Calculated properties

| Formula | Space group | Case | Method | Remark | Relative total energy (P3m1 phase taken as zero) [meV per atom] |
|---|---|---|---|---|---|
| B4 magnesium sulfide | - | wurtzite starting geometry | DFT-LDA | doubtful: it includes the strain energy of another functional's geometry | -4.41 |
| HgS (mercury sulfide) | P4$_2$/mnm | - | DFT-LDA | doubtful: it includes the strain energy of another functional's geometry | 36.65 |
| zinc-blende SiSn | - | - | WC | doubtful: it includes the strain energy of another functional's geometry | -7.99 |
| AuPbBi | F-43m | - | TM | doubtful: it includes the strain energy of another functional's geometry | -55.83 |
| ScAgSe2 | C2/m | - | rSCAN | doubtful: it includes the strain energy of another functional's geometry | -2.05 |
| lead mercury selenide PbHgSe$_2$ | Pnma | - | PBE0 | doubtful: it includes the strain energy of another functional's geometry | 10.71 |
| zinc-blende ZnS | - | - | PET-OMat-S+D3(BJ) (machine-learned potential) | - | -0.08 |
| 4H-SiC | P63mc | started as P63mc | Tersoff (force field) | - | 0.00 |